First-principles data

amorphous InGaZnO4, In atom (bonded to 6 O; 3.77 Å from the defect) at an O vacancy holding one H (charge -1; as H on metal; the missing O was bonded to 1 In, 1 Ga and 1 Zn; nearest metals Ga at 1.4 Å, In at 1.7 Å, Zn at 2.2 Å, Zn at 3.3 Å and In at 3.5 Å); DFT-r2SCAN (remark: such values missed their lab check, which had only other elements; a learned potential made the glass; metals trap two of the electrons, and in HSE06 such forms are almost never as stable as charge +1); C_Q (e²qQ/h) of ¹¹⁵In: -260 MHz; asymmetry parameter η of the electric field gradient tensor: 0.79